YCuSi [P63/mmc], neutral Y interstitial, 24-atom cell, from the pure elements
functional: DFT-r2SCAN
formation energy: 3.47 eV

AlFe2W (110) [P4/mmm], film thickness 8.1 Å
functional: DFT-r2SCAN
mean distance to the nearest neighbour: 2.439 Å
distance between the film's outermost nuclei: 6.442 Å
shortest distance between two atoms: 2.345 Å

AlIn2Sb3 (010) [Cm], film thickness 8.6 Å
functional: DFT-HSE06
work function: 4.36 eV

CrKS2 (10-10) [P-3m1], film thickness 9.3 Å
functional: DFT-r2SCAN
surface energy: 0.51 J/m2

La4Ba2Sb3O2 [I4/mmm]
functional: MACE-MPA-0 (machine-learned potential)
remark: without LO-TO splitting
highest zone-center phonon: 228 cm-1

Sr3Au2Pb4 [C2/m]
functional: DFT-HSE06
volume: 30.8 Å³/atom

GaIn3As2SbP [C2]
functional: DFT-r2SCAN
energy of mixing from In3GaAs2Sb2 and In3GaAs2P2 in the Pmm2 structure: 7.718 meV/atom

CoMnTe2 [P-4m2], two-dimensional structure, 3L
functional: DFT (LDA)
remark: doubtful: the cells may be in different spin or electronic states, so their differences needn't come from the stated change
largest spin moment on one atom: 2.623 μB

SnAg3Mg4 (11-20) [R-3m], film thickness 4.7 Å
functional: MACE-MPA-0 (machine-learned potential)
surface energy: 0.64 J/m2

Ga2AgLa8 [P-1]
functional: DFT-PBEsol
density of states within about 0.4 eV of the Fermi level: 1.146 states/eV per atom

NiPt3AgFe5 [Pmm2]
functional: DFT-HSE06
theoretical band gap: 0.00 eV

In3GaN2As2 [Cmm2], neutral As-on-N antisite, 32-atom cell
functional: DFT-PBEsol
density of states within about 0.4 eV of the Fermi level: 0.149 states/eV per atom